[r2SCAN+rVV10 shifted to the HSE06 gap] Ba3TeO4Br2 [Amm2]: refractive index at 589 nm for light polarized along a = 1.97, refractive index at 589 nm for light polarized along b = 1.96, n_c(589 nm) = 1.87
[r2SCAN] Ti4CAs2 [Pbam, No. 55]: titanium 3d occupation number per atom = 2.9, centre of gravity of the occupied Ti 3d states with respect to the Fermi energy = -2.27 eV, carbon 2p occupation number per atom = 3.4, centre of gravity of the occupied C 2p states with respect to the Fermi energy = -3.67 eV, arsenic 4s occupation number per atom = 1.6, centre of gravity of the occupied As 4s states with respect to the Fermi energy = -11.74 eV
[r2SCAN+rVV10] C7H5BrO3 [P-1, No. 2]: distance to the convex hull = 201 meV atom⁻¹, atomisation energy per atom = 5.12 eV/atom, D_calc = 2.07 g/cm^3
[HSE06] Y6Te2S [C2/m]: calculated electronic band gap = 0.00 eV